With B3LYP-D4/C-PCM with no outer waters, we obtain for [AsO(OH)2]⁻(aq) (TPY-3 geometry, singlet spin state) a bond length R(As–O_oxo) of 1.701 Å and a r(As-OH) of 1.879 Å.